Calculated properties

r²SCAN run on Rh3PdPt4 [I4/mmm] finished: bulk modulus B = 228 GPa
r²SCAN+rVV10 run on C2H6N4S [P-1] finished: bulk modulus B = 14 GPa
r²SCAN run on Zr2PtGa8 [P4/mmm] finished: bulk modulus B = 110 GPa
r²SCAN+rVV10 run on Ba3Bi2S7 [C2/m] finished: bulk modulus B = 36 GPa
r²SCAN run on LaMgRu2Ge2 [P4mm] finished: bulk modulus B = 92 GPa
r²SCAN run on Ag2GeSiS4 [Pmn21] finished: bulk modulus B = 47 GPa
r²SCAN run on HgAs2O6 [P-31m] finished: bulk modulus B = 146 GPa
r²SCAN run on tetragonal cesium hydrogen fluoride finished: bulk modulus B = 23 GPa
r²SCAN run on NbRhP2 [Pnma] finished: bulk modulus B = 196 GPa
r²SCAN+rVV10 run on Ag2MnSnSe4 [Pmn21] finished: bulk modulus B = 50 GPa
r²SCAN run on Sr2ZnZrS5 [Cmc21] finished: bulk modulus B = 52 GPa
r²SCAN run on LiMgPdSn-type VFeCoAl finished: bulk modulus B = 181 GPa
r²SCAN run on Au3AsS3 [R3c] finished: bulk modulus B = 35 GPa
r²SCAN run on Au2InSb [P-6m2] finished: bulk modulus B = 90 GPa
r²SCAN run on Ho3AlC [Pm-3m] finished: bulk modulus B = 87 GPa
r²SCAN run on Hf6CN [P-31c] finished: bulk modulus B = 154 GPa
r²SCAN run on Zr3Ta4 [I4/mmm] finished: bulk modulus B = 131 GPa
r²SCAN+rVV10 run on MgInAlTe4 [I-4] finished: bulk modulus B = 30 GPa
r²SCAN run on Rb2ZnF6 [Fm-3m] finished: bulk modulus B = 21 GPa
r²SCAN run on HfNi9Ge2 [P4/mmm] finished: bulk modulus B = 208 GPa
r²SCAN run on Ti5Mn7 [P-3m1] finished: bulk modulus B = 63 GPa
r²SCAN run on Hf4Fe3Zn [P4/mmm] finished: bulk modulus B = 138 GPa
r²SCAN run on CuAl2Cr3Se8 [R3m] finished: bulk modulus B = 79 GPa
r²SCAN+rVV10 run on C8H10FN3O5 [P21] finished: bulk modulus B = 18 GPa